Task: estimate the DFT-PBEsol result for diffusion of the interstitial N along the coincidence interface of tetragonal MoSi2(110) with Ti-terminated TiN(111) (matched at 4:9 surface cells, rotated by 0.1°, TiN strained by 0.9% and 0.6%) (remark: the same calculation in r2SCAN missed its lab check; an idealized interface).
Answer: migration activation energy Ea,m parallel to [-111] 1.93 eV, Ea for in-plane migration perpendicular to [-111] 1.93 eV, minimum migration barrier over directions, relative to the bulk value 0.99 eV and migration barrier in the easiest direction minus the bulk's, plus the segregation energy -2.50 eV

Q: What does RPBE on r2SCAN geometries give for vacancy-mediated migration of Ni in IrSi [Pnma] (Si-site species + V_Si pair, cell setting with b < a < c) (remark: not checked against measurements; an upper bound; activation energies built on it missed their lab check)?
A: The energy barrier for migration parallel to [010] is 0.52 eV, the Em (3D), upper bound is 1.51 eV and the energy of the highest solute–vacancy exchange transition state above the lowest-energy solute–vacancy pair is 0.31 eV.

Task: estimate the optB86b-vdW on r2SCAN geometries result for In migration by the vacancy mechanism in RuSi [Pm-3m] (on Si's site, paired with a vacancy of Si) (remark: not checked against measurements; activation energies built on it missed their lab check).
Answer: migration barrier in all three dimensions 2.14 eV and energy of the highest solute–vacancy exchange transition state above the lowest-energy solute–vacancy pair 2.14 eV

Q: What does RPBE on r2SCAN geometries give for interstitial Li (Li_i) diffusion in TaN [P-62m] (remark: not checked against measurements)?
A: The energy barrier for migration parallel to [001] is 0.96 eV and the migration barrier in all three dimensions is 1.97 eV.

Task: estimate the optB86b-vdW on r2SCAN geometries result for Co migration by the interstitial mechanism in TiSi2 [Cmcm] (axes a < c < b) (remark: not checked against measurements).
Answer: energy barrier for migration parallel to [100] 3.47 eV, upper estimate of the hopping barrier for two-dimensional migration within the (010) plane 3.80 eV, Em (3D), upper bound 3.80 eV and formation energy of the highest transition state for Co migration, referenced to bulk Co 3.12 eV

Q: What does optB86b-vdW on r2SCAN geometries give for vacancy-mediated migration of Ge in Al3Ru2 [I4/mmm] (starting from an Ge_Ru–V_Ru pair, whose minimum-energy arrangement puts Ge on the Al sublattice) (remark: not checked against measurements; an upper bound; activation energies built on it missed their lab check)?
A: The migration barrier within the (001) plane is 3.26 eV, the Em (3D), upper bound is 5.92 eV and the energy of the highest solute–vacancy exchange transition state above the lowest-energy solute–vacancy pair is 2.21 eV.

Q: What does RPBE on r2SCAN geometries give for vacancy-mediated migration of Sc in MoP [P-6m2] (substitutional on the Mo site, paired with V_Mo) (remark: not checked against measurements; a structure wasn't relaxed in its final electronic state; activation energies built on it missed their lab check)?
A: The migration barrier within the (001) plane is 3.81 eV, the Em (3D), upper bound is 5.10 eV and the energy of the highest solute–vacancy exchange transition state above the lowest-energy solute–vacancy pair is 2.00 eV.

Q: What does RPBE give for diffusion of the interstitial B along the Σ5 (310)[001] symmetric tilt grain boundary in fluorite CoSi2 (remark: not checked against measurements; a path might leave an antisite behind)?
A: The migration activation energy Ea,m parallel to [001] is 1.50 eV and the migration activation energy Ea,m parallel to [1-30] is 1.96 eV.

Task: estimate the optB86b-vdW on r2SCAN geometries result for interstitial Pt (Pt_i) diffusion in RhSi [Pnma] (c > a > b) (remark: not checked against measurements).
Answer: energy barrier for migration parallel to [010] 0.96 eV, migration barrier in all three dimensions 2.25 eV, formation energy of the highest transition state for Pt migration, referenced to bulk Pt 3.49 eV, true interstitial energy above the ground-state configuration on a host lattice site 0.34 eV and interstitial migration energy Em along a path that never takes a substitutional site 1.44 eV

Task: estimate the optB86b-vdW on r2SCAN geometries result for interstitial Cd (Cd_i) diffusion in AlTiN2 [I4_1/amd] (alloy with an ordered atomic arrangement) (remark: not checked against measurements; a lower, disordered structure isn't counted).
Answer: energy barrier for migration parallel to [100] 2.02 eV, migration barrier in all three dimensions 2.39 eV and formation energy of the highest transition state for Cd migration, referenced to bulk Cd 14.03 eV

Q: What does DFT-PBEsol give for Br migration by the interstitial mechanism in rutile SnO2 [P42/mnm] (path: the lowest for long-range travel along one line, charge +1) (remark: not checked against measurements)?
A: The Em is 0.15 eV.

Task: estimate the PBEsol on r2SCAN geometries result for Rh migration by the vacancy mechanism in NbB2 [P6/mmm] (on Nb's site, paired with a vacancy of Nb) (remark: not checked against measurements; activation energies built on it missed their lab check).
Answer: migration barrier within the (001) plane 4.88 eV, Em (3D), upper bound 8.18 eV and energy of the highest solute–vacancy exchange transition state above the lowest-energy solute–vacancy pair 1.62 eV

Task: estimate the DFT-PBEsol result for vacancy-mediated Mo diffusion on the Pt sublattice in fcc Pt (path: the lowest for long-range travel) (remark: an unconfirmed saddle).
Answer: Em 2.74 eV

Task: estimate the DFT-r2SCAN result for diffusion of the Al self-interstitial in bulk NiAl (remark: this method missed its lab check; the defect's lowest form includes an antisite, and might come apart).
Answer: migration energy barrier 0.37 eV

Task: estimate the DFT-r2SCAN result for diffusion of the pair of substitutional Mo and a vacancy on Al sites along the Σ5 (310)[001] symmetric tilt grain boundary in CsCl-type IrAl (remark: not checked against measurements).
Answer: migration activation energy Ea,m parallel to [1-30] 5.22 eV

Q: What does DFT-r2SCAN give for interstitial Rh (Rh_i) diffusion in AlTi2N [P6_3/mmc] (remark: not checked against measurements)?
A: The migration barrier within the (001) plane is 0.23 eV, the Em (3D), upper bound is 8.39 eV and the formation energy of the highest transition state for Rh migration, referenced to bulk Rh is 0.94 eV.

Task: estimate the DFT-PBEsol result for Al_Ir–V_Ir defect complex in IrAl3 [P6_3/mmc] (remark: the same calculation in r2SCAN missed its lab check on diffusion in compounds; its lowest form is Al vacancy plus 2 × Al on Ir's site; a lower path may exist; may depend on the cell's size; may not be converged with the cell's size; the crystal distorts easily, so it may depend on the cell).
Answer: basal-plane migration energy 3.41 eV, diffusion barrier within the basal plane with the lowest metastable state along the pathway as the energy zero 2.93 eV, activated-state energy for defect transport parallel to the basal plane, measured from the unreconstructed structure 3.13 eV, Em along c 3.41 eV, migration barrier along the c axis relative to the lowest metastable state on the path 2.93 eV and transition-state energy for migration along the c axis, referenced to the unreconstructed defect 3.13 eV

Task: estimate the RPBE on r2SCAN geometries result for vacancy-mediated migration of Os in HfN [Fm-3m] (substitutional on the N site, paired with V_N) (remark: not checked against measurements; activation energies built on it missed their lab check).
Answer: migration barrier in all three dimensions 2.90 eV and energy of the highest solute–vacancy exchange transition state above the lowest-energy solute–vacancy pair 2.10 eV

Task: estimate the optB86b-vdW on r2SCAN geometries result for vacancy-mediated migration of Ni in HfC [Fm-3m] (substitutional on the C site, paired with V_C) (remark: not checked against measurements; activation energies built on it missed their lab check).
Answer: migration barrier in all three dimensions 3.14 eV and energy of the highest solute–vacancy exchange transition state above the lowest-energy solute–vacancy pair 1.36 eV

Task: estimate the DFT-PBEsol result for vacancy-mediated Mo diffusion on the Ni sublattice in fcc Ni (path: the lowest for long-range travel).
Answer: Em 1.11 eV

Q: What does DFT-PBEsol give for interstitial Ti (Ti_i) diffusion in cubic GaP (path: the lowest for long-range travel, charge +1) (remark: not checked against measurements)?
A: The Em is 1.75 eV, the migration volume (positive if pressure raises the barrier) is 11.3 Å³, the lowest slope of migration energy vs. tensile biaxial strain in the (001) plane among hop orientations is -70 meV/%, the highest slope of migration energy vs. tensile biaxial strain in the (001) plane among hop orientations is -58 meV/%, the minimum strain derivative of the migration barrier over orientations, uniaxial stress along [110] (tensile strain positive) is -57 meV/% and the max. dE_m/dε over orientations (uniaxial stress ∥ [110], tensile ε > 0) is 0 meV/%.

Q: What does optB86b-vdW on r2SCAN geometries give for vacancy-mediated migration of Re in MoSi2 [I4/mmm] (substitutional on the Mo site, paired with V_Mo) (remark: not checked against measurements; a structure wasn't relaxed in its final electronic state; an upper bound; activation energies built on it missed their lab check)?
A: The migration barrier within the (001) plane is 6.04 eV, the Em (3D), upper bound is 8.65 eV and the energy of the highest solute–vacancy exchange transition state above the lowest-energy solute–vacancy pair is 6.04 eV.

Task: estimate the optB86b-vdW on r2SCAN geometries result for vacancy-mediated migration of Pd in ZrSi2 [Cmcm] (on Si's site, paired with a Si vacancy, axes c < a < b) (remark: not checked against measurements; activation energies built on it missed their lab check).
Answer: migration barrier within the (010) plane 1.34 eV, Em (3D), upper bound 2.36 eV and energy of the highest solute–vacancy exchange transition state above the lowest-energy solute–vacancy pair 1.34 eV

Q: What does DFT-r2SCAN give for vacancy-mediated migration of Li in Nb4N3 [I4/mmm] (substitutional on the Nb site, paired with V_Nb) (remark: not checked against measurements; activation energies built on it missed their lab check)?
A: The migration barrier within the (001) plane is 3.58 eV, the Em (3D), upper bound is 4.29 eV and the energy of the highest solute–vacancy exchange transition state above the lowest-energy solute–vacancy pair is 1.53 eV.

Q: What does RPBE on r2SCAN geometries give for vacancy-mediated migration of Cr in AlRh [Pm-3m] (substitutional on the Rh site, paired with V_Rh) (remark: not checked against measurements; an upper bound; activation energies built on it missed their lab check)?
A: The migration barrier in all three dimensions is 3.24 eV and the energy of the highest solute–vacancy exchange transition state above the lowest-energy solute–vacancy pair is 2.81 eV.

Task: estimate the PBEsol on r2SCAN geometries result for vacancy-mediated migration of Sb in WC [P-6m2] (substitutional on the C site, paired with V_C) (remark: not checked against measurements; activation energies built on it missed their lab check).
Answer: migration barrier within the (001) plane 3.98 eV, Em (3D), upper bound 5.77 eV and energy of the highest solute–vacancy exchange transition state above the lowest-energy solute–vacancy pair 3.98 eV

Q: What does PBEsol on r2SCAN geometries give for vacancy-mediated migration of Au in Ni3Si [Pm-3m] (substitutional on the Ni site, paired with V_Ni) (remark: not checked against measurements; an upper bound; activation energies built on it missed their lab check)?
A: The migration barrier in all three dimensions is 1.31 eV and the energy of the highest solute–vacancy exchange transition state above the lowest-energy solute–vacancy pair is 0.67 eV.

Q: What does optB86b-vdW on r2SCAN geometries give for vacancy-mediated migration of Ti in Nb2N [P-31m] (substitutional on the Nb site, paired with V_Nb) (remark: not checked against measurements; activation energies built on it missed their lab check)?
A: The migration barrier within the (001) plane is 3.06 eV, the Em (3D), upper bound is 3.49 eV and the energy of the highest solute–vacancy exchange transition state above the lowest-energy solute–vacancy pair is 2.69 eV.

Q: What does optB86b-vdW on r2SCAN geometries give for vacancy-mediated migration of Hf in AlOs [Pm-3m] (starting from an Hf_Os–V_Os pair, whose minimum-energy arrangement puts Hf on the Al sublattice) (remark: not checked against measurements; an upper bound; activation energies built on it missed their lab check)?
A: The migration barrier in all three dimensions is 3.28 eV and the energy of the highest solute–vacancy exchange transition state above the lowest-energy solute–vacancy pair is 1.82 eV.

Q: What does RPBE on r2SCAN geometries give for Pt migration by the interstitial mechanism in W2C [P-31m] (remark: not checked against measurements)?
A: The migration barrier within the (001) plane is 1.54 eV, the migration barrier in all three dimensions is 2.52 eV and the formation energy of the highest transition state for Pt migration, referenced to bulk Pt is 6.08 eV.

Task: estimate the PBEsol on r2SCAN geometries result for vacancy-mediated migration of Ir in TiRu [Pm-3m] (substitutional on the Ru site, paired with V_Ru) (remark: not checked against measurements; an upper bound; activation energies built on it missed their lab check).
Answer: migration barrier in all three dimensions 4.53 eV and energy of the highest solute–vacancy exchange transition state above the lowest-energy solute–vacancy pair 3.89 eV

Q: What does PBEsol on r2SCAN geometries give for Na migration by the vacancy mechanism in W [Pm-3n] (on W's site, paired with a vacancy of W) (remark: not checked against measurements)?
A: The energy barrier for migration parallel to [010] is 3.35 eV, the Em (3D), upper bound is 3.56 eV, the energy of the highest solute–vacancy exchange transition state above the lowest-energy solute–vacancy pair is 2.80 eV and the binding energy of the solute–vacancy pair (positive values mean binding) is 1.11 eV.